Simulation summary

WC predicts that CaLaAg (I4mm) (remark: doubtful: it includes the strain energy of another functional's geometry) has an E_f of -0.14 eV/atom.
MS-B86bl gives BaRhRuSn₂ (P4/nmm) an E_f of -0.35 eV/atom.
r2SCAN+D3(BJ) gives MgAg₂ZrSe₄ (I4̄) an E_f of -0.89 eV/atom.
SevenNet-l3i5 (machine-learned potential) predicts that CuAlF₄ (P4̄3m) has an E_f of -2.58 eV/atom.